{"compound": "trigonal Cu6TeSe5", "space_group": "P3m1, #156", "system": "ε_biax = +2% in the (0001) plane", "method": "PW91", "remark": "doubtful: the k-mesh, or the interpolation on it, may be too coarse", "density of states within about 0.4 eV of the Fermi level [states/eV per atom]": 0.384}
{"compound": "orthorhombic tridymite (SiO2)", "space_group": "C2221", "system": "-1.5% uniaxial strain along [010]", "method": "PBE", "mean electron effective mass [electron masses]": 7.37, "measured": "SiO2 (amorphous): electron mass = 0.5 m_e (film, tunnelling effective mass, thermally grown thin oxide, Fowler-Nordheim tunnelling)"}
{"compound": "tetragonal Ba2TiTaO6", "space_group": "P4/mmm, #123", "system": "ε_biax = -2% in the (001) plane", "method": "PBE+rVV10L", "volume [Å³ per atom]": 13.2}
{"compound": "alpha-silicon nitride", "system": "ε_biax = -0.8% in the (10-10) plane", "method": "MACE-MPA-0 (machine-learned potential)", "energy relative to the unstrained cell [meV/atom]": 2.032, "mean in-plane stress, positive in tension [GPa]": -3.840}